[HSE06] interstitial O near the interface of HfO2/SiO2 on Si(001), 2.7 Å into the amorphous SiO2 from interface 2, the first interface of SiO2 with HfO2, bonded to 2 Si at charge -1, bonded to 2 Si at charge -2 (remark: one site in one model; its rebonding leaves an atom further out short of a bond; this method missed its lab check): isotropic part of the 29Si hyperfine tensor at the atom with the largest spin, charge state -1 = -260.3 MHz
[HSE06] nitrogen vacancy near the Si3N4/GaN(1-100) interface, layer: amorphous Si3N4, distance from interface 2: 2.5 Å, bonded atoms: 3 Si (remark: one site in one model; this method missed its lab check): isotropic part of the 29Si hyperfine tensor at the atom with the largest spin, charge state 0 = -603.8 MHz
[HSE06] S on C's site near the interface of SiO2 on the polar faces of 4H-SiC, 1.2 Å into the 4H-SiC from interface 1, the Si face, (0001), of 4H-SiC against SiO2, at a site bonded to 4 Si (remark: one site in one model; this method missed its lab check): isotropic part of the 29Si hyperfine tensor at the atom with the largest spin, charge state +1 = -306.3 MHz
[HSE06] near-interfacial oxygen vacancy in the SiO2/Si(111) system, layer: amorphous SiO2, distance from interface 2: 2.2 Å, bonded atoms: 2 Si (remark: one site in one model; the carrier is trapped on other atoms nearby; its rebonding leaves an atom further out short of a bond; this method missed its lab check): isotropic part of the 29Si hyperfine tensor at the atom with the largest spin, charge state +1 = -271.1 MHz
[HSE06] interstitial H near the interface of ZrO2/SiO2 on Si(001), 0.3 Å into the amorphous SiO2 from interface 4, the lower (001) face of Si against SiO2, bonded to 1 O at charge +1, bonded to 1 Si at charge -1 (remark: one site in one model; this method missed its lab check): isotropic part of the 29Si hyperfine tensor at the atom with the largest spin, charge state 0 = -134.6 MHz
[HSE06] an O vacancy near the interface of Hf0.5Zr0.5O2/SiO2 on Si(001), 0.9 Å into the amorphous SiO2 from interface 2, the first interface of SiO2 with Hf0.5Zr0.5O2, at a site bonded to 1 Si + 1 Zr (remark: one site in one model; this method missed its lab check): isotropic part of the 29Si hyperfine tensor at the atom with the largest spin, charge state +1 = -893.6 MHz